Simulation summary

r²SCAN+rVV10 run on HBr on α-cristobalite SiO₂(101) with 4.9 single silanols per nm², adsorbed without dissociation, 0.61/nm² finished: shortest H-bond distance r(H···O), adsorbate Br-H donor = 1.55 angstrom, largest Br-H bond length change upon adsorption = 0.080 angstrom
r²SCAN+rVV10 run on borazine adsorbed on hydroxylated α-Al2O3(0001), with 15.3 bridging OH per nm², adsorbed without dissociation, 0.73/nm² finished: shortest H-bond distance r(H···O), adsorbate N-H donor = 1.90 angstrom, largest N-H bond length change upon adsorption = 0.017 angstrom